Compound	Space group	Case	Functional	Result
Ni4Nb2TaHfSi8	I4mm, No. 107	FM state	PBEsol	cell length a 5.052 Å; c lattice constant 17.21 Å; mass per unit volume 7.597 g/cm3; average nearest-neighbor distance ⟨d_NN⟩ 2.440 Å
CdBa2S3	Pnma, No. 62	-	r²SCAN	E_f -1.9 eV/atom
ZnGeH6	R-3, No. 148	-	WC	E_f 0.3 eV/atom
Cu3GeTe2	P63/mmc, No. 194	same cell size and shape as Ni3GeTe2	rev-vdW-DF2	DOS near E_F (about ±0.4 eV) 0.393 states/eV per atom